Calculated properties

MnZnFe4O8 (manganese zinc iron oxide) [F-43m], neutral O monovacancy (next to 3 Fe and 1 Zn), supercell of 28 atoms
functional: HISS
net spin moment of the cell: 18 μB
largest spin moment on one atom: 4.120 μB

rutile GeO2, substitutional Au on the Ge site, site fraction 1/8
functional: SOGGA
remark: doubtful
net spin moment of the cell: 0.500 μB
largest spin moment on one atom: 0.211 μB

zircon LuVO4, substitutional H on the O site, site fraction 1/24
functional: r2SCAN+D3(BJ)
net spin moment of the cell: 1 μB
largest spin moment on one atom: 0.687 μB

TlCuMnSe2 [I-4m2], neutral Se vacancy, 25-atom cell
functional: r2SCAN
remark: not the ground state
net spin moment of the cell: 25 μB
largest spin moment on one atom: 4.456 μB

KGeCl3 [P-1], neutral Cl monovacancy (2-fold site), supercell of 30 atoms
functional: r2SCAN
net spin moment of the cell: 1 μB
largest spin moment on one atom: 0.294 μB

UCu5 intermetallic [F-43m], neutral Cu antisite on the U site, supercell of 24 atoms
functional: r2SCAN
remark: doubtful: the cells may be in different spin or electronic states, so their differences needn't come from the stated change
net spin moment of the cell: 7.356 μB

MgIn2Se4 [P-42m], Sb substituting for Se, 1 in 16
functional: rev-vdW-DF2
net spin moment of the cell: 0.997 μB
largest spin moment on one atom: 0.281 μB

In7FeSe8 (indium iron selenide) [Pm], middle pair
functional: rVV10
remark: doubtful: the moment doesn't fit the electron count, so bands are partly filled on this k-mesh
net spin moment of the cell: 6.666 μB
largest spin moment on one atom: 2.934 μB

Fe3Al2Si3 (iron aluminum silicide) [P-1], substitutional Nb on the Al site (15-fold site), site fraction 1/8
functional: optB86b-vdW
net spin moment of the cell: 1.952 μB
largest spin moment on one atom: 0.408 μB

rutile SnO2 [P42/mnm], Co substituting for Sn, 1 in 8
functional: r2SCAN
net spin moment of the cell: 1 μB
largest spin moment on one atom: 0.885 μB

ordered Sc0.875Ga0.125N [C2/m], neutral Sc monovacancy (site 4 of 4), supercell of 32 atoms
functional: PBEsol
remark: doubtful
net spin moment of the cell: 0.245 μB
largest spin moment on one atom: 0.043 μB

α-Ga2O3 [R-3c], substitutional vanadium on the Ga site, site fraction 1/16
functional: PBEsol+SOC
net spin moment of the cell: 2.001 μB
largest spin moment on one atom: 1.800 μB
largest orbital moment on one atom, in size: 0.031 μB

karrooite (MgTi2O5) [Cmcm], substitutional In on the Ti site, site fraction 1/12
functional: r2SCAN
net spin moment of the cell: 1 μB
largest spin moment on one atom: 0.573 μB

Sb4O5Br2 [P21/c], neutral Sb vacancy (3-fold site), 44-atom cell
functional: r2SCAN+D3(BJ)
net spin moment of the cell: 1 μB
largest spin moment on one atom: 0.174 μB

beta-PbO2 [P42/mnm], substitutional Cu on the Pb site, site fraction 1/8
functional: PBEsol
remark: doubtful: the moment doesn't fit the electron count, so bands are partly filled on this k-mesh
net spin moment of the cell: 0.503 μB
largest spin moment on one atom: 0.177 μB

K3H2F [I4/mmm], substitutional O on the F site, site fraction 1/9
functional: r2SCAN+D3(BJ)
net spin moment of the cell: 1 μB
largest spin moment on one atom: 0.917 μB